Simulation summary

HSE06 predicts that RuV2O5 in C2/c has a volume of 10.3 Å³ per atom. r²SCAN+rVV10 gives AuGeSe3 in Pm a density of 6.38 g/cm³, an energy above competing phases of 43 meV/atom and a cohesive energy of 3.37 eV/atom. r²SCAN+rVV10 gives Sc2Si5Sb3 in P-1 a density of 4.14 g/cm³, an energy above competing phases of 104 meV/atom, a cohesive energy of 4.44 eV/atom and a states at Fermi level of 0.08 per eV per atom. r2SCAN gives Cu5Si3 in P2_1/m a density of 6.33 g/cm³, an energy above competing phases of 46 meV/atom, a cohesive energy of 4.20 eV/atom and a states at Fermi level of 0.24 per eV per atom. r²SCAN+rVV10 gives ZnIn2SnO6 in Pcca a volume of 12.3 Å³ per atom. r²SCAN+rVV10 predicts that Ta3SiBi2 in P-1 has a density of 12.31 g/cm³, an energy above competing phases of 64 meV/atom, a cohesive energy of 6.08 eV/atom and a states at Fermi level of 0.36 per eV per atom. r2SCAN gives Fe2AlGe in I4/mmm a net magnetic moment of 0.00 μB per atom. r²SCAN+rVV10 gives C21N in P-1 (no spin) a bulk modulus of 166 GPa. r²SCAN+rVV10 predicts that RhZrSbSe5 in C2/m has a theoretical band gap of 0.13 eV. r2SCAN gives Co6B in Pbcm a formation energy of -0.01 eV per atom. r²SCAN+rVV10 gives Rb7Li5Cd3Mn2Fe2Se14 in Cm a volume of 26.1 Å³ per atom. r2SCAN gives the AlVO4 (112) surface in Cmcm a surface energy of 0.69 J/m².